Within DFT (PBEsol), Mn at the Σ3 (110) twist grain boundary in bcc Mo (1.19 solute atoms per nm²) (remark: the same calculation in r2SCAN missed its lab check) is found to have a solute segregation energy from its most stable site in bulk Mo to the most favourable segregation site (negative for exothermic segregation) of -0.14 eV.